[a mean-field microkinetic model on r²SCAN+rVV10//rev-vdW-DF2 (worse than guessing on published processes)] thermal atomic layer deposition of ruthenium on Ru(10-11) from (2,4-dimethylpentadienyl)(ethylcyclopentadienyl)ruthenium and then O2, doses: 10 Pa for 2 s then 100 Pa for 10 s, with 5 s purges, dmpd: 2,4-dimethylpentadienyl (remark: this model missed its lab check; the model has no sink for the precursor's carbon, so any that stays limits growth; saturation is unsure, as dense layers rebuild the surface): low-temperature edge of the ALD window for temperatures scanned from 50 to 400 °C = 225 °C